At the RPBE level, the coincidence interface of Si-terminated NiSi2(111) with Ta-terminated WC-type TaN(0001) (coincidence-site match of 7:12 surface cells, θ = 10.9°, TaN strain -1%, -1%) (remark: the same calculation in r2SCAN missed its lab check; an idealized interface) shows an adhesion energy of 3.01 J/m² and a W_sep, each face keeping its interfacial atoms of 3.01 J/m².

At the HSE06 level, Al on Ta's site in a stack of monoclinic HfO2(001) between TaC(001) electrodes (in the electrode's outer plane at interface 1, at a site bonded to 5 C + 1 O, 7.5×10¹³ per cm²) (remark: one site in one model; includes another atom's leaving its site; another form of the defect shifts it differently; only its sign was checked against measurements) shows an electron barrier shift (positive for an increase in effective work function) of 0.26 eV.

According to DD-r²SCAN, a pair made of a monovacancy and an interstitial fluorine atom in diamond cubic Si (spin-polarized, total moment 1 μB at charge state 0 and 2 μB at charge state -1) (remark: a lower electronic state was found; the spin is unsure; from an extrapolated curve; such barriers missed their lab check, and real ones can be far lower) has a classical e⁻ capture barrier (CCD curve crossing, q_initial = 0) of 0.01 eV.

At the LAK + Landauer transport level, Ag at the Σ5 (210)[001] symmetric tilt grain boundary in fcc Ir (substituting for Ir, 1.21 solute atoms per nm²) (remark: the same calculation in r2SCAN missed its lab check on pure metals' clean boundaries; may not be converged) shows a solute-induced increase in specific grain boundary resistance of 0.064 fΩ m², a RA product of 0.549 fΩ m², a mean electron reflection probability of 52.6 % and an area-normalised Landauer conductance, G/A of 0.9582 ×10¹⁵ S/m².

According to rev-vdW-DF2, atomic N on the Si-terminated hexagonal MoSi2(10-11) surface (lowest-energy site at a coverage of 1.4 N/nm²) has a maximum atomic displacement d_max in the host of 0.30 Å and a host deformation energy of 0.35 eV.

According to RPBE on rescaled r²SCAN geometries, a free-standing 0.66 nm thick (111) film of Rh in Fm-3m (3 atomic layers, with 8 Cl atoms/nm² adsorbed in an ordered layer on the top face, 300 K, current along [10-1]) (remark: not checked against measurements; the adsorbed atoms are so close that they probably repel and overlap) has a width-normalized ballistic conductance of 13.3 G₀/nm, a ballistic conductance per unit cross-sectional area of 1.55 ×10¹⁵ S/m², a per-area ballistic conductance ratio (G/A)/(G/A)_bulk of 0.685, a fraction of bulk conductivity at the same constant scattering time of 0.440 and a fraction of the adsorbate-free film's ballistic conductance along the same lattice direction of 0.762.

According to scalar-relativistic PBE0, the Ag + Ag system (two neutral atoms in free space) (lowest-lying state found, measured from the free-atom dissociation limit) (remark: not checked against measurements) has a pair interaction energy at an interatomic distance of 0.35 Å of 8605.7 eV, a pair interaction energy at an interatomic distance of 0.4 Å of 5912.6 eV, a pair interaction energy at an interatomic distance of 0.45 Å of 4251.1 eV, a pair interaction energy at an interatomic distance of 0.5 Å of 3153.6 eV, a pair interaction energy at an interatomic distance of 0.6 Å of 1799.1 eV and a pair interaction energy at an interatomic distance of 0.7 Å of 1025.0 eV.

According to LDA, perovskite SrHfO3 with 2 Sr replaced by Ca in a supercell of 8 formula units (single-domain crystal at 0 K modeled by one zero-stress SQS, strain held fixed, space group P21/m, pseudocubic lattice constants a ≤ b ≤ c) (remark: the same calculation in r2SCAN+rVV10 missed its lab check) has a mean static relative permittivity of 28.1, a static relative permittivity along the a axis of 31.3, a static permittivity εb of 28.2 and a static εr along c of 24.8.

According to RPBE//rev-vdW-DF2, the reaction Ta(CH3)2* + H* → Ta(CH3)* + CH4* on Si-terminated TaSi2(10-12) has a transition-state energy relative to the separately adsorbed reactants of 0.67 eV.

At the ωB97M-V/SMD//B3LYP-D4 with 12 explicit outer waters level, the aqueous half-reaction [Cu(C2H3N3)2(H2O)3]²⁺ + e⁻ ⇌ [Cu(C2H3N3)2(H2O)]⁺ + 2 H2O (ligand, in any protonation state: 1,2,4-triazole) (remark: the method's mean absolute error on like measurements is 0.19 V) shows a standard half-cell reduction potential versus SHE of 0.19 V.

At the r²SCAN+rVV10 level, the reaction O-H* + SiH3(nBu) → O-SiH2(nBu)* + H2 (SiH3(nBu) = butylsilane) on methylated amorphous SiO2 (a model of SiOCH), with 2.8 Si-CH3 and 1.4 OH per nm² (1.45 nm² cell) (remark: one patch of a glass that a learned potential made; the slab may have a lower form) shows a r(Si–O) for the bond formed, product structure of 1.65 Å.

At the TASK on r²SCAN geometries level, InGaZnO4 (R3m) with Zr on 25% of the Zn sites (3.1×10²¹ cm⁻³) (crystal with Ga and Zn in separate layers, periodic array of neutral dopants, at the undoped r2SCAN lattice, no spin-orbit coupling) (remark: not checked against measurements) shows an EC(doped) − EC(undoped) with the host cores aligned of -0.287 eV, a spectral weight PKm(k) of the conduction band edge state of 95 % and a projection of the CBM state onto Zr of 1.4 %.

At the PBEsol with a finer k-mesh on r²SCAN+rVV10 geometries level, a HfO2(100) thin-film capacitor (tetragonal P42/nmc polymorph) with Ti-terminated TiN(111) electrodes at zero bias (short circuit) (8 cation planes thick, clamped to the polar phase's lattice, pseudocubic indices, fourfold axis in the plane along the polar phase's long axis, rock-salt TiN strained to fit the film, abrupt single-domain model) (remark: not checked against measurements) shows a change in the capacitor's total energy on going from the polar film to this phase of 39 meV per formula unit.

At the scalar-relativistic r²SCAN level, the Tc + Pb system (two neutral atoms in free space) (Tc → Pb (at rest), vs. E_lab, classical scattering on the repulsive part of V(r), lowest state found) (remark: not checked against measurements) shows a −(1/N)(dE/dx)_n at E = 147 eV of 368 eV Å², a −(1/N)(dE/dx)_n at E = 442 eV of 708 eV Å², a −(1/N)(dE/dx)_n at E = 1473 eV of 1350 eV Å² and a −(1/N)(dE/dx)_n at E = 4418 eV of 2270 eV Å².

At the B3LYP-D4/C-PCM level, the first TS on the Sn–O cleavage pathway for F⁻ attack on the SnO2 model cluster Sn(OH)3-OSn(OH)3 in aqueous solution (4 further explicit waters, etchant at 1 mol/L, a path on which the metal first binds the new group; at this point: Sn-F forms and 2 H transfers) shows a Sn–O_LG distance (LG: leaving group) of 2.179 Å, an imaginary frequency magnitude of 59 cm-1, a length of the partially formed Sn-F bond of 2.800 Å and an attack angle relative to the bond to the leaving group of 85 degrees.

According to PBEsol ΔSCF on r²SCAN+rVV10 geometries, a C atom (bonded to H, N and C, and to W of the surface; one of 2 alike) of intact adsorbed imidazole on bare W(110) (coverage 0.88 per nm²) (remark: its lab check passed, but had no case like this) has a C 1s core-level binding energy relative to EF (calibrated against one experimental peak) of 284.81 eV.

According to transition-state theory on rev-vdW-DF2//r²SCAN+rVV10, the reaction O-[C3H9Si]* + Hf(NMe2)4 → O-Hf(NMe2)3* + [C3H9Si]NMe2 (Hf(NMe2)4 = tetrakis(dimethylamido)hafnium) at a full inhibitor layer of (dimethylamino)trimethylsilane (bound by SiMe3(NMe2) + H* → SiC3H9* + C2H7N; 2.5 per nm²), less one molecule per cell, on a-HfO2 with an OH site density of 6.7 sites/nm² (1.19 nm² supercell, gas pressure 10 Pa) (remark: not checked against measurements; from a constrained structure, not a true saddle; one patch of a glass that a learned potential made; other bonds change too; with estimated vibrations) has a log10 of the net turnover frequency in s⁻¹ at 150 °C, neglecting competing reactions of -17.5, a log10 of the net turnover frequency in s⁻¹ at 250 °C, neglecting competing reactions of -15.6 and a log10 of the net turnover frequency in s⁻¹ at 350 °C, neglecting competing reactions of -14.3.

At the r²SCAN+rVV10 level, wurtzite GaN with 4.17% Li and 8.33% Hf on the cation sublattice (no applied stress, one SQS realization with cell contents Ga42Hf4Li2N48, uniformly poled (one domain)) (remark: this method missed its lab check) shows a d33 piezoelectric coefficient of 4.3 pm/V, a d31 piezoelectric coefficient of -2.0 pm/V, a d15 piezoelectric coefficient of -3.4 pm/V and a clamped-film piezoelectric coefficient d33,f along c of 3.04 pm/V.

At the LDA level, polar Pca2₁ Hf0.5Zr0.5O2 containing Sb on 18.8% of cation sites together with compensating O-site vacancies on 4.69% of O sites (stress-free, one Hf13Zr13Sb6O61 SQS, homogeneous ferroelectric reversal, oxygen shifting across the cation planes via the Pbcm phase) (remark: not checked against measurements) shows a ferroelectric switching barrier of 157.4 meV per formula unit, an E_reversed − E_initial (dopants fixed in place) of 51.5 meV per formula unit and a switched charge density along c divided by two (Ps) of 72.4 μC cm⁻².

At the HSE06-D3(BJ)//r²SCAN+rVV10 level, the reaction N-H* + Si3H8 → N-SiH2(SiH3)* + SiH4 on a-Si3N4 surface bearing 4.3 NH2 groups and 4.3 NH groups per nm² (A = 1.16 nm² per cell) (remark: r2SCAN+rVV10 missed its lab check on barriers; its edge-sharing tetrahedra may be unusually reactive; one patch of a glass that a learned potential made; other bonds change too; the saddle may be that of another motion; the slab has a lower form) shows an activation barrier from the adsorbed state of 1.18 eV and an apparent barrier (transition state vs. separated reactants) of 0.38 eV.

At the PBEsol level, Co at the Mo/TaN coincidence phase boundary, (110) plane of Mo against the Ta-terminated (0001) plane of WC-type TaN (areal solute density 1/1.05 nm⁻², commensurate 15:14 surface cells, θ = 0.4°, ε(TaN) = 1.4%, -0.7%) (remark: the same calculation in r2SCAN missed its lab check; an idealized interface, with no sites tried inside the TaN) shows a solute-induced change in the work of separation per solute atom in the Rice-Wang model, solute on the TaN side after fracture (negative = embrittling) of -0.03 eV.

According to LAK + Landauer transport, substitutional Ni on the Al site at the 52.2° Σ75 (3 -4 0)/(2 -11 10) asymmetric grain boundary in CsCl-type NiAl (lowest-energy candidate structure, antisites per unit area: 1.63 nm⁻²) (remark: the same calculation in r2SCAN missed its lab check on pure metals' clean boundaries; may depend on the cell's size; may not be converged) has a RA product of 0.806 fΩ m², a mean electron reflectivity seen from the (3 -4 0) grain of 45.0 %, a mean electron reflectivity seen from the (2 -11 10) grain of 45.6 % and an area-normalised Landauer conductance, G/A of 0.5628 ×10¹⁵ S/m².

According to rev-vdW-DF2//r²SCAN+rVV10, the reaction Hf(MeCp)2Me2 → Hf(MeCp)2Me* + Me* (Hf(MeCp)2Me2 = dimethylbis(methylcyclopentadienyl)hafnium) on a-TiO2 with an OH site density of 4.1 sites/nm² (A = 1.46 nm² per cell) (remark: r2SCAN+rVV10 missed its lab check on barriers; a lower path may exist; one patch of a glass that a learned potential made; the saddle may be that of another motion) has an activation barrier from the adsorbed state of 0.68 eV, an apparent barrier (transition state vs. separated reactants) of -0.36 eV and a largest Ea from a path minimum of 0.90 eV.

According to PBE0-D3(BJ) on r²SCAN+rVV10 geometries, the reaction Si-CH3 + H2O → Si-OH + CH4 of one molecule with one Si-CH3 bond in carbon-doped oxide (SiCOH) with one CH3 per Si (amorphous Si22C22O33H66 model) (for one representative 1.84 Å Si–C bond, attacked Si coordinated by 3 O and 1 C, leaving C by 3 H and 1 Si, at 109°, 111° and 113° to the breaking bond) (remark: not checked against measurements; the glass is a bond-switching model) has a pre-reaction complex (PRC) formation energy from the free gas molecule and the empty glass host of -0.05 eV.

At the PW6B95-D3(BJ)//ωB97X-D3(BJ) level, the ligand redistribution MoBr4(g) + SiH2Cl2(g) → MoBr3Cl(g) + SiH2BrCl(g) (remark: not checked against measurements) shows an enthalpy of reaction at 298 K of 13.4 kJ/mol.

At the PBEsol ΔSCF on r²SCAN+rVV10 geometries level, a C atom (bonded to 3 C and Ru; one of 2 alike) of intact adsorbed Ru(EtCp)2 on bare amorphous InGaZnO4 substrate (adsorbed at a surface density of 0.86 × 10¹⁴ per cm²) (remark: not checked against measurements; one small patch, and a learned potential made the glass; a bond of the surface opens) shows a core-level C 1s binding-energy shift (relative to C bonded to 3 C and Ru in gaseous Ru(EtCp)2) of 1.28 eV.

At the r2SCAN level, a Ga atom (with a share of the trapped electrons; neighbours O at 1.85, 1.94 and 2.01 Å; nearest metal Ga at 2.64 Å; 1.59 Å from the defect) at an O vacancy (charge 0; the missing O was bonded to 1 In and 2 Ga; nearest metals Ga at 1.6 Å, Ga at 1.6 Å, In at 2.1 Å, Zn at 3.2 Å and In at 3.2 Å) in amorphous mixed oxide of indium, gallium and zinc in the atomic proportions 2:1:1 (remark: not checked against measurements; a learned potential made the glass; with the core hole its sign may differ) shows a Ga 1s binding energy shift in the initial-state approximation, relative to the Ga mean in the pristine film of 0.34 eV and an initial-state Ga 1s core-level binding energy shift relative to the same atom in the defect-free structure of 0.13 eV.

At the ωB97M-V//ωB97X-D3(BJ) level, gas-phase elimination of atomic chlorine from GeCl3(OH)⁺ yielding GeCl2(OH)⁺ (remark: not checked against measurements) shows a dissociation energy (T = 0 K) of 0.88 eV.

According to scalar-relativistic ωB97M-V, the Na + Ru system (two neutral atoms in free space) (lowest state found, head-on (180° c.m. scattering), c.m. energies) (remark: not checked against measurements) has a closest-approach distance at 1000 eV of 0.4926 Å and a closest-approach distance at 3000 eV of 0.3241 Å.

At the r2SCAN level, an O atom (bonded to 3 In and 1 Zn; 2.92 Å from the defect) at an O vacancy holding one H (charge +1; as H on metal; the missing O was bonded to 3 In and 1 Zn; nearest metals Zn at 2.0 Å, In at 2.2 Å, In at 2.2 Å, In at 2.7 Å and Zn at 3.3 Å) in amorphous In-Zn oxide (In:Zn = 1:1) (remark: such values missed their lab check; a learned potential made the glass) shows a ¹⁷O quadrupolar coupling constant C_Q of -2.63 MHz and a ηQ of 0.36.

According to LAK on r²SCAN geometries, an In atom (with a share of the trapped electrons; neighbours O at 2.12, 2.16, 2.18 and 2.57 Å; nearest metal Zn at 2.93 Å; 1.77 Å from the defect) at an O vacancy (charge 0; the missing O was bonded to 2 In and 2 Zn; nearest metals In at 1.8 Å, Zn at 2.0 Å, Zn at 2.1 Å, In at 2.4 Å and Zn at 3.2 Å) in amorphous In-Ga-Zn oxide (In:Ga:Zn = 3:1:1) (remark: such values missed their lab check, which had only other elements; a learned potential made the glass) has a ¹¹⁵In nuclear quadrupole coupling constant (C_Q) of 324 MHz and a ηQ of 0.17.

According to ωB97M-V//ωB97X-D3(BJ), the gas-phase dissociation P(OEt) → P + OEt (remark: not checked against measurements; a structure keeps a stray imaginary mode) has a bond dissociation energy D_0 of 3.30 eV.